DFT results

At the HSE06 level, ordered Cd0.5Hg0.25Mg0.125Zn0.125Te [P1, #1] shows an energy of mixing from Cd2HgZnTe4 and Cd2HgMgTe4 in the Cm structure of 0.563 meV/atom.